Calculated properties

compound, symmetry, case, experimental value, functional, remark, result
MoSi2-type CuHf2 (110) surface, I4/mmm, 11.0 Å film, -, DFT-PBE, -, WF 4.03 eV
ordered In0.5Ga0.5Se, Cm, "two-dimensional (2D) nanosheet, 2 layers", -, SevenNet-0+D3(BJ) (machine-learned potential), -, cleavage energy Ecl 0.29 J m-2
HfAlN2F (11-20) surface, P-6m2, 11.6 Å film, -, PBE0@PBE, -, calculated smallest valence-to-conduction band gap at the same k-point 2.447 eV
ordered Sn0.5Ge0.5O2, P21/c, -, -, DFT-PBE, -, volume 11.1 Å3/atom
WMoS3Te, Pmn21, "sheet, 1 layer", -, vdW-DF2, doubtful, IP 6.27 eV
Ga2AlAs3, Imm2, "neutral Al-on-Ga antisite, 30-atom cell, from the pure elements", -, PBE+D3, doubtful: it includes the strain energy of another functional's geometry, E_form -0.28 eV
Ta2PdS2Se4, -, two-dimensional (2D) nanosheet, -, r²SCAN+rVV10, -, calculated E_gap 0.00 eV
Ta, Im-3m, -, -, DFT-r2SCAN, -, density of electronic states g(E) within roughly 0.2 eV on either side of the Fermi level 1.232 states/eV per atom; Fermi velocity averaged over the Fermi surface 6.312 10⁵ m/s
W4S7Se, Cm, "Cl substituting for S (site 4 of 7), 1 in 14", -, DFT (LDA), doubtful: it includes the strain energy of another functional's geometry, energy of substitution 1.43 eV
ordered In0.6Al0.4As0.4Sb0.6 (100) surface, Imm2, 8.9 Å film, -, DFT-PBE, -, nearest-neighbor distance averaged over all atoms 2.645 Å; film thickness t from the outermost nuclear positions 7.694 Å; shortest interatomic contact 2.459 Å
CuAl, R-3m, -, "CuAl (η2, C2/m): formation enthalpy -39.9 kJ/mol", DFT (LDA), -, heat of formation -0.14 eV per atom
ordered In0.5Ga0.5Te, Pm, "two-dimensional (2D) nanosheet, 2 layers", -, PBE+D3(BJ), doubtful, CBM depth below vacuum 4.09 eV